First-principles data

Calculations on the (111) surface of Y6Zn23 (Fm-3m) (ending in Zn over 3 Zn) with DFT-r2SCAN yield a work function of 3.76 eV. Calculations on the (001) Ga3 Mg9 Sr1 surface (C2/m) (terminated by half a plane of MgGa, with 2 Mg beneath) with DFT-r2SCAN yield a work function of 3.81 eV. With DFT-r2SCAN, we obtain for the (110) cubic Laves phase NaAu2 surface (NaAu-terminated, with Au beneath) a work function of 3.20 eV. With DFT-r2SCAN, we obtain for the (100) Ca1 O4 Pt2 surface (P4_2/mmc) (PtO4-terminated, with CaPt2 beneath) a work function of 6.65 eV. With DFT-r2SCAN, we obtain for the (10-11) N8 Y5 Zr3 surface (R-3m) (terminated by half a plane of Y2Zr2, with 4 N beneath) a work function of 3.59 eV. With DFT-r2SCAN, we obtain for the (110) Ho1 Mg1 Sn1 surface (I4/mmm) (terminated by half a plane of Mg, with HoSn beneath) a work function of 3.90 eV. Calculations on the (010) surface of Ti3Pt5 (Ibam) (ending in half a plane of Pt over half a plane of Pt and Ti) with DFT-r2SCAN yield a work function of 4.55 eV. With DFT-r2SCAN, we obtain for the (01-12) 21R-SiC surface (Si-terminated, with C, Si, C and Si beneath) a work function of 4.97 eV. In the lab, SiC (phase not stated) shows a work function of 4.4 eV. With DFT-r2SCAN, we obtain for the (10-11) Al1 Rh1 Y4 Zn2 surface (R-3m) (Y-terminated, with Zn, Y and Rh beneath) a work function of 3.14 eV. With DFT-r2SCAN, we obtain for the (101) Al1 Co2 Sc1 Zr1 surface (Imm2) (Al-terminated, with Zr beneath) a work function of 4.15 eV. With DFT-r2SCAN, we obtain for the (111) surface of Nb3Al2C (P4132) (ending in Nb3C3 over 3 Nb) a work function of 4.05 eV. With DFT-r2SCAN, we obtain for the (10-11) surface of HfZr3N4 (R-3m) (ending in half a plane of N over Zr, N and Hf) a work function of 3.99 eV. With DFT-r2SCAN, we obtain for the (101) Co1 Fe1 Ga1 surface (I4mm) (Fe-terminated, with Ga beneath) a work function of 4.12 eV. Calculations on the (001) Ba1 In4 surface (I4/mmm) (In-terminated, with 2 In beneath) with DFT-r2SCAN yield a work function of 4.13 eV. Calculations on the (110) Ir3 Si5 Y2 surface (Ibam) (terminated by half a plane of Y, with Si beneath) with DFT-r2SCAN yield a work function of 3.93 eV. With DFT-r2SCAN, we obtain for the (010) B4 Cr2 Mn1 Mo3 surface (Amm2) (terminated by half a plane of B, with Mo beneath) a work function of 4.64 eV.